| formula | space group | method | result |
|---|---|---|---|
| tetragonal MgPd$_{5}$As | P4/mmm | GGA-PBEsol | full-QHA α$_{V}$/3 at 300 K (PBEsol) 11.8 10⁻⁶/K; fraction of the positive thermal expansion canceled by negative-Grüneisen modes at 300 K (PBEsol) 1 % |
| hexagonal LaRh$_{3}$Be$_{2}$ | P6/mmm | r²SCAN | theoretical density 8.79 g/cm3; energy relative to the most stable decomposition products -3 meV atom⁻¹; atomisation energy per atom 5.34 eV atom⁻¹; DOS at the Fermi level 0.42 per eV per atom |